Calculated properties

1. CH3CCH2(ads) on NiSi(111) with Ni/Si termination: rev-vdW-DF2 (remark: this method missed its lab check) formation energy ΔEf with respect to gaseous CH4 and H2 1.35 eV
2. O-vacancy defect in amorphous In2O3, 180-atom sample no. 5, Fermi level at the conduction band minimum, against ½O2: DD-PBE0 (remark: a learned potential made the glass; not checked against measurements) E_f + Em (lowest formation energy, long-range migration barrier), q = +2 2.47 eV